Computed values

1. I41/amd Sn(110) on Pm-3m Ti3InN(100), fit 3: r2SCAN+rVV10 W_sep 2.30 J m-2, minimum atom–atom distance between film and substrate 2.73 Å, ΔΦ (Sn relative to Ti3InN) 0.934 eV
2. SrCuAs(10-10) (P63/mmc)/BaSnO3(110) (Pm-3m) interface, lattice match 3: r2SCAN+rVV10 W_sep 1.35 J m-2, minimum atom–atom distance between film and substrate 2.36 Å, potential step due to the interface dipole -0.896 eV
3. Co2FeGa(110) (Fm-3m)/Co2FeAl(110) (Fm-3m) interface: r2SCAN+rVV10 W_sep 5.39 J m-2, minimum atom–atom distance between film and substrate 2.45 Å, ΔΦ (Co2FeGa relative to Co2FeAl) -0.131 eV
4. BeS(110) (F-43m)/Ba2OTe(001) (P4/nmm) interface: r2SCAN+rVV10 W_sep 0.444 J m-2, minimum atom–atom distance between film and substrate 2.64 Å, potential step due to the interface dipole 1.44 eV